Simulation summary

RePd2 (Cmcm), on the lattice of ReNi2 by PBEsol (remark: without LO-TO splitting) => highest phonon wavenumber at q = 0 (without LO–TO splitting) 368 cm⁻¹
Pd5AgS (P4/mmm) by HSE06 => formation energy per atom -0.2 eV/atom
C2Br4S2 (P21/c) by r2SCAN+D3(BJ) => lowest zone-center optical phonon frequency (negative if imaginary) 18.37 cm⁻¹, one-third of the trace of the high-frequency dielectric tensor 3.650, mean long-wavelength refractive index 1.911
tetragonal YOF, +4.5% shear strain between [110] and [001] by PET-OMat-S (machine-learned potential) => energy relative to the unstrained structure 2.427 meV per atom, shear stress σs 1.267 GPa
La2PdCu (P4/mmm) by r²SCAN => atomic volume 24 Å3/atom
ordered InP0.25As0.75 (P-4m2) by r²SCAN => ρ 5.343 g/cm³, average nearest-neighbor distance ⟨dNN⟩ 2.616 Å, a 4.286 Å, cell length c 12.10 Å, average In-site bond length (4 nearest neighbors) 2.623 Å
K3WO3F3 (R3) by PBEsol => calculated energy band gap 4.6 eV [lab value: K3WO3F3 (monoclinic, Cm): band gap = 4.3 eV (298 K, minimum energy of interband transitions)]
Sr2HgF6 (Immm) by LDA (remark: doubtful: it includes the strain energy of another functional's geometry) => formation energy per atom -3.3 eV/atom